Computed values

triclinic TaW (P1̄), neutral Nᵢ center, 32-atom supercell, W-rich conditions
functional: SG4
remark: doubtful: it includes the strain energy of another functional's geometry
defect formation energy: -2.00 eV

trigonal TaTi₂Sn₂Se₁₀ (P3m1), neutral V_{Sn} center (site 1 of 2), 45-site supercell, all Δμ = 0 relative to the elemental phases
functional: MACE-MPA-0 (machine-learned potential)
remark: doubtful: it includes the strain energy of another functional's geometry
defect formation energy: 3.57 eV

hexagonal YAuIn (P6̄2m), (101̄0) face, film thickness 13.2 Å
functional: r²SCAN
calculated electronic band gap: 0.00 eV

Y5Si3 (P63/mcm), Pd substituting for Y (15-fold site), 1 in 20
functional: GGA-PBEsol
length of lattice vector a: 8.320 Å
unit cell dimension c: 6.297 Å
average distance from the impurity site to the 15 nearest atoms: 3.432 Å
volume change per atom: -1.693 %

tetragonal HfAuAg (P4/nmm), Ni_{Au} center, 1 of 8 replaced
functional: GGA-PBEsol
substitution energy E_sub: 0.65 eV

ScTiSi (P4/nmm), Ta substituting for Ti, 1 in 8
functional: OFR2
substitution energy E_sub: 0.15 eV

rhombohedral Ru₄Ir (R3̄m), (101̄1) face, film thickness 4.6 Å
functional: HSE
density of states within about 0.2 eV of the Fermi energy: 0.807 states/eV per atom

CoPd2 (C2/m), (100) surface, 9.7 Å film
functional: r²SCAN
specific surface energy: 1.83 J/m2